When the (0001) facet of Sc3Zr2Sb3 [No. 193] is calculated with r²SCAN, the surface energy γ is 1.23 J/m².

When the (310) facet of MgNi4Zn8 [No. 139] (no spin) is calculated with r²SCAN, the surface energy γ is 1.51 J/m².

We ran r²SCAN on the (20-23) surface of PrEu [P-6m2] and found that its surface energy γ is 0.70 J/m².

We ran r²SCAN on the (001) facet of HfTaB2 [No. 38] and found that its surface energy γ is 2.84 J/m².

We ran r²SCAN on the (111) facet of Co2RuSn [No. 225] and found that its surface energy γ is 1.71 J/m².

When the (0001) surface of SrIn3 [P63/mmc] is calculated with GGA-PBEsol, the surface energy γ is 0.66 J/m².

When the (11-2) facet of alpha-sodium iridate is calculated with r²SCAN, the surface energy γ is 1.09 J/m².

When the (123) facet of Sc6Pt5 [No. 71] is calculated with r²SCAN+rVV10, the surface energy γ is 1.53 J/m².

We ran r²SCAN on the (110) facet of CsWN2 [No. 227] and found that its surface energy γ is 0.53 J/m².

We ran r²SCAN on the (10-13) facet of ZrCuGa [No. 194] and found that its surface energy γ is 1.72 J/m².

When the (111) surface of CuAu3 [Pm-3m] is calculated with r²SCAN, the surface energy γ is 0.99 J/m².

When the (0001) facet of Ta4GaC3 [No. 194] is calculated with r²SCAN, the surface energy γ is 2.39 J/m².